According to DFT (PBEsol), VMo (space group Pm-3m) has a B_0 of 244 GPa. At the DFT (PBEsol) level, Mg2CdSnTe4 (space group P2/m) shows a B_0 of 50 GPa. According to EAM (force field), Co4Ni2Pt3 (space group C2/m) has a B_0 of 189 GPa. According to DFT (PBEsol), Cd2MnSe3 (space group P6_3mc) (remark: not the ground state) has a B_0 of 53 GPa. At the HISS level, Pd2RhAl (space group P4/mmm) shows a B_0 of 202 GPa. At the DFT (PBEsol) level, ordered In0.4Ga0.6Sb (space group I-4m2) shows a B_0 of 47 GPa. At the PET-MAD-S 1.6 (machine-learned potential) level, W3Mo3SnGe (space group R3) shows a B_0 of 221 GPa. At the DFT (PBEsol) level, LaZr2Ir2 (space group I4/mmm) shows a B_0 of 136 GPa. At the PET-OMat-S (machine-learned potential) level, Ta2NiAl3 (space group R-3m) shows a B_0 of 167 GPa. According to PET-OMat-S (machine-learned potential), K2LiI2Br (space group Immm) has a B_0 of 12 GPa. At the HSE06+D3(BJ) level, Al2Se2S (space group Cm) shows a B_0 of 48 GPa. According to r2SCAN meta-GGA, Sr2AgAuO4 (space group C2/m) has a B_0 of 93 GPa. According to PET-OMAD-S (machine-learned potential), CuInPbTe3Se (space group P1) has a B_0 of 29 GPa. At the DFT (PBEsol) level, BaAlAs2O8 (space group P-3m1) shows a B_0 of 73 GPa. According to PET-MAD-S 1.6 (machine-learned potential), BaPdP (space group P63/mmc) has a B_0 of 70 GPa. At the BEEF-vdW level, Ir2Zn3 (space group P-3m1) shows a B_0 of 131 GPa. According to SevenNet-l3i5 (machine-learned potential), Lu2OSeF2 (space group R-3m) has a B_0 of 115 GPa. At the DFT (PBEsol) level, Rb3TaS2Se2 (space group Fmm2) shows a B_0 of 16 GPa. According to PET-OMAD-S (machine-learned potential), NbAl (space group P-6m2) has a B_0 of 140 GPa. At the PET-OMat-S (machine-learned potential) level, Al2SnSe (space group I-42d) shows a B_0 of 45 GPa. At the N12 level, InPS3Se (space group P1) shows a B_0 of 16 GPa. At the MACE-MPA-0 (machine-learned potential) level, ordered Cs0.5Rb0.5O (space group C222_1) shows a B_0 of 21 GPa. At the DFT (PBEsol) level, ordered Ge0.75Si0.25 (space group R3m) shows a B_0 of 74 GPa. At the PET-OMAD-S (machine-learned potential) level, RbLuO2 (space group P6_3/mmc) shows a B_0 of 99 GPa. According to DFT (PBEsol), Bi2InO4F (space group C2/m) has a B_0 of 104 GPa. At the PET-OMat-S (machine-learned potential) level, LaCo2Ga2B (space group P4/mmm) shows a B_0 of 110 GPa. At the DFT (PBEsol) level, CaFeOTe (space group P2_1/m) shows a B_0 of 56 GPa. At the r2SCAN meta-GGA level, Ti2ZnGa5 (space group Cmmm) shows a B_0 of 112 GPa. According to DFT (PBEsol), Mg3PtAl3Si2 (space group P-62m) has a B_0 of 92 GPa. According to PET-OMat-S (machine-learned potential), Sn3ZnSe4 (space group Amm2) has a B_0 of 27 GPa. According to DFT (PBEsol), Lu6CoO12 (space group R-3) has a B_0 of 168 GPa. According to PET-OMat-S (machine-learned potential), ZrZn2Si (space group P4/mmm) has a B_0 of 98 GPa.